Simulation summary

NdCd(111) (Pm-3m) deposited on TiS2(0001) (P-3m1); r2SCAN+rVV10 with HSE06 band edges (remark: this method failed a lab check: a barrier's change between two metals on one substrate; 4f levels left out); n-type Schottky barrier 0.255 eV; p-type Schottky barrier 0.360 eV
Ta2B(101) (I4/mcm) deposited on Sr2Ta2O7(010) (Cmcm); r2SCAN+rVV10 with HSE06 band edges (remark: this method failed a lab check: a barrier's change between two metals on one substrate); n-type Schottky barrier 0.0184 eV; p-type Schottky barrier 4.34 eV